DFT results

Co2Cu3 (space group R-3m) by EAM (force field) => elastic stiffness c44 45.93 GPa, isotropic Poisson ratio (VRH) 0.326, aggregate compressional wave velocity VP 4.910 km s⁻¹, transverse sound velocity vt of the polycrystalline aggregate 2.497 km s⁻¹, Debye temperature ΘD from the average sound velocity 368.5 K
GaAlN2 (space group No. 156), +2% uniaxial strain along [1-100] by PBEsol+D3 => me* 0.23 m_e